Simulation summary

Gold-site nickel in tetragonal HfAuAg in P4/nmm, No. 129 (1 of 8 replaced) was studied in DFT-PBEsol, where its substitution energy equals 0.65 eV. Rubidium-site strontium in cubic Rb2KCoH6 in Fm-3m, No. 225 (1 of 8 replaced) was studied in DFT-PBEsol, where its substitution energy equals -0.18 eV. Tin-site magnesium in tetragonal Ag6SnSb in P4/mmm, No. 123 (1 of 4 replaced) was studied in DFT-PBEsol (remark: doubtful), where its substitution energy equals -0.40 eV. Sb substituting for Bi in Ba4PBiO in I4mm (1 in 5) was studied in DFT-HSE06, where its substitution energy equals -0.27 eV. Al substituting for Si (site 3 of 3) in Y2Ir3GaSi4 in C222 (1 in 12) was studied in MACE-MPA-0 (machine-learned potential), where its substitution energy equals 0.19 eV. Manganese-site chromium in trigonal V3MnGa2C2 in P3m1, No. 156 (1 of 4 replaced) was studied in r²SCAN+rVV10 (remark: doubtful: it includes the strain energy of another functional's geometry), where its substitution energy equals 0.25 eV. Within MACE-MPA-0 (machine-learned potential), calcium-site barium (18-fold site) in triclinic Ca3Mg7In4 in P-1, No. 2 (1 of 6 replaced) is found to have a substitution energy of -0.13 eV. Palladium-site bismuth in B2 PdCu in Pm-3m, No. 221 (1 of 16 replaced) was studied in r²SCAN+SOC (remark: doubtful: it includes the strain energy of another functional's geometry), where its substitution energy equals 0.56 eV. Sulfur-site selenium (next to 1 Mg and 3 Ti) in rhombohedral Mg2ScTi3S8 in R-3m, No. 166 (1 of 16 replaced) was studied in DFT (LDA) (remark: doubtful: it includes the strain energy of another functional's geometry), where its substitution energy equals 0.62 eV. Indium-site gold in zincblende InAs in F-43m, No. 216 (1 of 16 replaced) was studied in DFT-PBEsol (remark: doubtful), where its substitution energy equals 1.21 eV. Within DFT-r2SCAN, niobium-site bismuth (next to 5 Au and 9 Nb) in tetragonal Nb3Au2 in I4/mmm, No. 139 (1 of 15 replaced) is found to have a substitution energy of 1.61 eV. Within DFT-r2SCAN, Co substituting for V in VRh in P4/mmm (1 in 16) (remark: doubtful: the cells may be in different spin or electronic states, so their differences needn't come from the stated change) is found to have a substitution energy of 0.37 eV.